First-principles data

r²SCAN run on AuIn3P2Te2 (space group P-4m2) finished: formation enthalpy = -0.31 eV atom⁻¹
LDA run on AgZr2Al (space group P4/mmm) finished: B0 = 122 GPa
GGA-PBEsol run on SrCa2Mg6Sb6 (space group P-31m) finished: formation enthalpy = -0.73 eV atom⁻¹
r²SCAN run on InAsO4 (space group I41/amd) finished: formation enthalpy = -1.56 eV atom⁻¹; vs observed: InAsO4 (phase not stated): formation enthalpy -233.8 kcal/mol (298 K)